DFT results

When tetragonal Ni2SrAs2 (space group I4/mmm) is calculated with r²SCAN, the mean Sr on-site force constant is 66 N/m, the mean Ni on-site force constant is 95 N/m and the mean As on-site force constant is 134 N/m. When monoclinic Mo2Ca3O7 (space group Cc) is calculated with r²SCAN+U, the mean Ca on-site force constant is 128 N/m, the mean Mo on-site force constant is 437 N/m and the mean O on-site force constant is 182 N/m. When monoclinic As2TeSe6 (space group C2/m) is calculated with r²SCAN+rVV10, the mean As on-site force constant is 97 N/m, the mean Te on-site force constant is 125 N/m and the mean Se on-site force constant is 77 N/m. We ran r²SCAN on tetragonal Ag6SiO8S (space group I41/amd) and found that its mean Ag on-site force constant is 90 N/m, its mean Si on-site force constant is 625 N/m, its mean S on-site force constant is 1121 N/m and its mean O on-site force constant is 292 N/m.